Simulation summary

La3ZnAl2 (#123) | r2SCAN meta-GGA | interband imaginary permittivity ε″ at 0.5 eV: 35 | interband imaginary permittivity ε″ at 0.75 eV: 22 | interband imaginary permittivity ε″ at 1 eV: 33 | interband imaginary permittivity ε″ at 1.25 eV: 41 | interband imaginary permittivity ε″ at 1.5 eV: 37 | interband imaginary permittivity ε″ at 2 eV: 23